First-principles data

Ba₆Au₃Cu₉Zn₂As₁₀ (#3) (large pair separation) was studied in DFT (r2SCAN) (remark: doubtful), where its pair interaction energy (negative = attractive) equals 0.368 eV.

Within HSE06+D3(BJ), Ag₂BC₁₁F₁₀ (#8) (large pair separation) (remark: doubtful: it includes the strain energy of another functional's geometry) is found to have a pair interaction energy (negative = attractive) of 0.039 eV.

Ag₈PdZnAl₂ (#8) (dopants close together) was studied in DFT (r2SCAN) (remark: doubtful), where its pair interaction energy (negative = attractive) equals -0.047 eV.

Within PET-OMat-S (machine-learned potential), MnCd₇As₁₆ (#5) (intermediate pair) is found to have a pair interaction energy (negative = attractive) of -0.075 eV.

Within DFT (r2SCAN), Mg₂Zn₅CdSe₈ (#111) (intermediate pair) is found to have a pair interaction energy (negative = attractive) of -0.045 eV.

Within PET-OMat-S (machine-learned potential), Hf₂Sn₂Ge₄SO₁₅ (#8) (large pair separation) is found to have a pair interaction energy (negative = attractive) of -0.502 eV.

Al₄GaB₇P₁₂ (#156) (intermediate pair) was studied in DFT (r2SCAN) (remark: doubtful: the reference from which the result counts may be unsound), where its pair interaction energy (negative = attractive) equals -0.522 eV.

Within DFT (PBEsol), Ir7SbSi10 (Pm) (middle pair) (remark: doubtful) is found to have a pair interaction energy (negative = attractive) of -0.732 eV.

Within mBEEF, Sc₁₀TaGe₅ (#12) (dopants close together) (remark: doubtful: it includes the strain energy of another functional's geometry) is found to have a pair interaction energy (negative = attractive) of -0.291 eV.

Within MACE-MPA-0 (machine-learned potential), Co₆Al₅CdSi₃ (#157) (large pair separation) is found to have a pair interaction energy (negative = attractive) of 0.059 eV.

Within vdW-DF2, YZr₅Ti₆Ir₆ (#2) (large pair separation) (remark: doubtful: it includes the strain energy of another functional's geometry) is found to have a pair interaction energy (negative = attractive) of 0.003 eV.

Within DFT (PBEsol), a 2D sheet of Zr₆S₃Se₈Cl (dopants close together) (remark: doubtful) is found to have a pair interaction energy (negative = attractive) of 0.218 eV.

Within DFT (PBEsol), ZrSn₃S₅BrTe₂ (#1) (intermediate pair) (remark: doubtful: the reference from which the result counts may be unsound) is found to have a pair interaction energy (negative = attractive) of -0.157 eV.

Mg₃Zn₁₈S₉P₂Te₁₀ (#1) (intermediate pair) was studied in DFT-LDA (remark: doubtful: it includes the strain energy of another functional's geometry), where its pair interaction energy (negative = attractive) equals 0.059 eV.

Within HISS, Hf₁₀MoGe₅ (#6) (intermediate pair) (remark: doubtful: it includes the strain energy of another functional's geometry) is found to have a pair interaction energy (negative = attractive) of 0.456 eV.

Ba₇ZrCa₄Au₄ (#42) (dopants close together) was studied in DFT (r2SCAN) (remark: doubtful), where its pair interaction energy (negative = attractive) equals -0.202 eV.

Li18Th9As16Se2 (C2/m) (close pair) was studied in DFT (PBEsol) (remark: doubtful), where its pair interaction energy (negative = attractive) equals 0.115 eV.

Sr₆Cd₄GeP₇ (#1) (intermediate pair) was studied in DFT (r2SCAN) (remark: doubtful: the reference from which the result counts may be unsound), where its pair interaction energy (negative = attractive) equals 0.591 eV.

Y₇LuAsP₃Te₄ (#8) (dopants close together) was studied in r2SCAN+SOC (remark: doubtful: it includes the strain energy of another functional's geometry), where its pair interaction energy (negative = attractive) equals 0.002 eV.

Within DFT (PBEsol), Bi₂Si₃O₈Br (#1) (intermediate pair) (remark: doubtful: the cells may be in different spin or electronic states, so their differences needn't come from the stated change) is found to have a pair interaction energy (negative = attractive) of -3.398 eV.

Within r2SCANh, Zn₁₅CdS₁₀Te₆ (#8) (dopants close together) (remark: doubtful: it includes the strain energy of another functional's geometry) is found to have a pair interaction energy (negative = attractive) of -0.014 eV.

Co₅IrPd₆ (#8) (large pair separation) was studied in BEEF-vdW (remark: doubtful: it includes the strain energy of another functional's geometry), where its pair interaction energy (negative = attractive) equals 0.282 eV.

Y₃Sc₂AlPN₅ (#1) (large pair separation) was studied in PET-OMat-S (machine-learned potential), where its pair interaction energy (negative = attractive) equals 0.342 eV.

Y9Cu2Pd22Au3 (P1) (middle pair) was studied in MACE-MPA-0 (machine-learned potential), where its pair interaction energy (negative = attractive) equals 0.006 eV.

Within PET-OMAD-S (machine-learned potential), Sc7TaAg4Zn4 (I4/mmm) (close pair) is found to have a pair interaction energy (negative = attractive) of -0.331 eV.

Within PET-OMat-S (machine-learned potential), Fe₄RuSi₇ (#139) (dopants close together) is found to have a pair interaction energy (negative = attractive) of 0.520 eV.

YSc₆InSiN₇ (#1) (large pair separation) was studied in PET-OMat-S (machine-learned potential), where its pair interaction energy (negative = attractive) equals -1.957 eV.

Within r2SCAN+D3(BJ), InGa₅AlSb₇ (#1) (intermediate pair) is found to have a pair interaction energy (negative = attractive) of -0.049 eV.

Within r2SCAN-L, HfZr₇S₄ (#36) (large pair separation) (remark: doubtful: it includes the strain energy of another functional's geometry) is found to have a pair interaction energy (negative = attractive) of -0.002 eV.

WSi5C5N (P1) (far pair) was studied in hybrid DFT (HSE06) (remark: doubtful: it includes the strain energy of another functional's geometry), where its pair interaction energy (negative = attractive) equals -0.129 eV.

Within DFT-LDA, ZnIn₅As₅Sb (#5) (dopants close together) (remark: doubtful: it includes the strain energy of another functional's geometry) is found to have a pair interaction energy (negative = attractive) of -0.012 eV.

Within PET-OMat-S (machine-learned potential), Sc4In2Al2ON7 (R3m) (far pair) (remark: doubtful: the cell, or its vacuum, may be too small for this result) is found to have a pair interaction energy (negative = attractive) of 0.729 eV.